Simulation summary

DFT (PBEsol) gives the trigonal Rh2In3(0001) surface in P-3m1 (21.9 Å film) a surface energy γ of 1.04 J m-2. HISS predicts that the (100) surface of La3Ni7Cu2 in C2/m (4.1 Å film) has a computed electronic band gap of 0.00 eV.